Simulation summary

HoIr<sub>3</sub>Cu<sub>2</sub> (#191), on the lattice of HoCo3Cu2; PBEsol+SOC; DOS within ~0.2 eV of E<sub>F</sub>: 1.295 states/eV per atom; maximum site-projected spin moment: 3.505 μ_B; maximum absolute m<sub>orb</sub> over all atomic sites: 3.735 μ_B
VS<sub>2</sub> (#42); PBEsol+SOC; DOS within ~0.2 eV of E<sub>F</sub>: 0.584 states/eV per atom; maximum site-projected spin moment: 0.694 μ_B; maximum absolute m<sub>orb</sub> over all atomic sites: 0.001 μ_B
TaCoNiGa (F-43m), on the lattice of TaCoNiAl; HSE12s; DOS within ~0.2 eV of E<sub>F</sub>: 0.329 states/eV per atom; spin polarization ratio near the Fermi energy: -11.05 %; maximum site-projected spin moment: 1.901 μ_B
La<sub>2</sub>NiCd<sub>4</sub>Ge<sub>2</sub> (#139); DFT-PBEsol; DOS within ~0.2 eV of E<sub>F</sub>: 0.492 states/eV per atom